Rh_2/α-cristobalite SiO<sub>2</sub>(101) with 4.9 single Si–OH groups per nm², lowest flat-lying form | r2SCAN+rVV10 | smallest Rh-Rh separation within the cluster 2.34 Å | shortest distance to a surface H atom 2.07 Å | net atomic charge summed over the cluster, Bader method 0.06 e | net spin magnetisation of the cluster by Hirshfeld partitioning 1.9 μ_B | binding energy of the cluster to the surface, relative to the free cluster in the same frozen geometry (positive if bound) 1.49 eV
Rh 5-atom cluster supported on TiN(111) with a complete O layer occupying the next layer of N sites, lowest heaped or upright form | r2SCAN+rVV10 (remark: an idealized termination) | smallest Rh-Rh separation within the cluster 2.43 Å | shortest distance to a surface O atom 2.09 Å | net atomic charge summed over the cluster, Bader method 0.93 e | net spin magnetisation of the cluster by Hirshfeld partitioning 1.2 μ_B | binding energy of the cluster to the surface, relative to the free cluster in the same frozen geometry (positive if bound) 4.22 eV